Q: What does r²SCAN molecular dynamics give for the recoil ejection of Cl from the surface of Cl-passivated 2×1 Si(100) surface with each dimer atom capped by a single Cl (PKA: outermost Cl with 1 Cl–Si bond to the surface, E_PKA = 5.107 eV, direction: outward normal, cell: 1.18 nm², temperature: 0 K, one trajectory)?
A: The atomic-sphere magnetic moment of the Cl at t = 10.14 fs is 0.00 μB, the atomic-sphere magnetic moment of the Cl at t = 22.52 fs is 0.00 μB, the atomic-sphere magnetic moment of the Cl at t = 38.04 fs is 0.00 μB, the atomic-sphere magnetic moment of the Cl at t = 58.66 fs is 0.41 μB and the atomic-sphere magnetic moment of the Cl at t = 82.51 fs is 0.50 μB.